Ga₂TeS₂ [I4₁md] by r²SCAN -> largest principal value of the r2SCAN BTE lattice thermal conductivity tensor at 300 K 4.51 W/m·K
TlNaS₂ [Pna2₁] by r2SCAN+rVV10, at 0 K, by one route -> spontaneous electric polarisation (P_s) 45.4 μC cm⁻²
KNb3O8 [P21/c] by r²SCAN -> density ρ 4.64 g cm⁻³, formation energy with respect to competing phases 30 meV atom⁻¹, cohesive energy per atom 6.40 eV per atom
MgLu₂S₄ thiospinel by r²SCAN -> magnetic moment 0.00 Bohr magnetons per atom
Ba2ZnAs2 [Ibam] by r2SCAN's bands fitted to HSE06's (with spin-orbit coupling) -> energy gap E_g of the band structure used, at the HSE06+SOC level 1.14 eV
Cu2HgSnTe4 [I-42m] by r2SCAN+rVV10 -> incompressibility 52 GPa
Al₁₃Pd₂ [I4/m] by r2SCAN, for the best-conducting or the mean polarisation -> lowest plasmon energy for the electric field along the most conductive direction or averaged over directions 16.08 eV
CdCu₂GeSe₂S₂ [C2] by r²SCAN -> formation energy from the elements -0.47 eV per atom
ZrMoMn [Imma] by r²SCAN -> formation energy from the elements -0.11 eV per atom
VZn₂O₄ [Imma] by r2SCAN+rVV10 -> formation energy from the elements -2.09 eV per atom
PrTl2 [Cmmm], (010) surface by r²SCAN -> surface energy 0.68 J m⁻²
Nb₂Ca₄O₉ [P2₁/c] by G0W0@r2SCAN, with spin-orbit coupling where it matters, at 300 K -> G0W0 electron density-of-states effective mass 1.31 m_0